kurgantaite CaSrH2B5O10Cl, Si-for-B substitution (SiB) (site 5 of 5), sublattice concentration 1/10 | DFT-PBEsol | total spin moment per cell: 0.999 μ_B | largest atomic spin magnetic moment: 0.212 μ_B